DFT results

We ran r²SCAN on ordered Ge-for-Si substitution (1 per 16 Si sites) in elemental silicon (Si) (Fd-3m) (neutral Si₁₅Ge supercell, space group F-43m, (111)[11-2] shear, all other stress components relaxed) and found that its shortest Si-Ge distance (among the unstrained crystal's neighbours, at the highest stress) is 2.38 Å, its longest Si-Ge distance (among the unstrained crystal's neighbours, at the highest stress) is 2.48 Å, its shortest Si-Si distance (among the unstrained crystal's neighbours, at the highest stress) is 2.33 Å and its longest Si-Si distance (among the unstrained crystal's neighbours, at the highest stress) is 2.43 Å.

We ran rev-vdW-DF2//r2SCAN+rVV10 on the reaction AlMe3 → AlMe2* + Me* (AlMe3 = trimethylaluminium) on bare Cu(111) (0.88 nm² cell) (remark: not checked against measurements) and found that its reaction energy (from the separated reactants to the adsorbed products) is -0.72 eV.

We ran CCSD(T)//ωB97X-D3(BJ) on the gas-phase dissociation BuPO3H2 → CH3CHCH2CH2P(O)(OH)2 + H (parent molecule: butylphosphonic acid) (remark: not checked against measurements) and found that its bond dissociation energy at 0 K is 4.20 eV.

When gaseous TiCpCl3⁺ (doublet, cation of: trichloro(cyclopentadienyl)titanium) is calculated with ωB97X-D3(BJ), the Hirshfeld charge on the Ti atom is 0.40 e, the Hirshfeld charge on the cyclopentadienyl ligand is 0.70 e, the least positive Hirshfeld charge on one Cl atom is -0.05 e, the most positive Hirshfeld charge on one Cl atom is 0.00 e, the Hirshfeld spin population on the Ti atom is 0.04 and the Hirshfeld spin population on the cyclopentadienyl ligand is 0.74.